formula & space group & system & measured & functional & ionization potential (IP) [eV] \\
\hline
Cu$_{3}$In$_{2}$O$_{6}$Sc & C2/m, no. 12 & (010) slab, thickness t = 9.8 Å & - & DFT (PBEsol) & 4.46 \\
CdMg$_{3}$O$_{4}$ & C2/m, no. 12 & (010) slab, thickness t = 4.6 Å & - & DFT (PBEsol) & 3.97 \\
CdZn3S4 & P3m1 & (11-20) surface, 3.9 Å film & - & DFT (PBE) & 6.18 \\
CaF$_{2}$ & Pmc2$_{1}$, no. 26 & (010) slab, thickness t = 4.2 Å & CaF2 (Fm-3m): ionisation energy 11.96 eV (printed as work function, counted from valence band top) & DFT (PBE) & 8.62 \\
MgNiO$_{2}$ & R$\bar{3}$m, no. 166 & (11$\bar{2}$0) slab, thickness t = 4.5 Å & - & DFT (PBEsol) & 4.01 \\
O$_{2}$Ti & Pnma, no. 62 & (010) slab, thickness t = 7.5 Å & O2Ti (phase not stated): ionisation energy 7.3 eV & DFT (PBE) & 7.70 \\
AlInO$_{3}$ & P6$_{3}$/mmc, no. 194 & (10$\bar{1}$0) slab, thickness t = 11.3 Å & - & DFT-LDA & 5.92 \\
Sc2BiO4Br & - & (101) film, about 7 Å thick (on the ordered crystal's own axes), with S for the outermost O & - & DFT (PBEsol) & 6.52 \\